Calculations on Sr3MgO in Pm-3m with LAK yield a density of electronic states g(E) within roughly 0.4 eV on either side of the Fermi level of 0.607 states/eV per atom.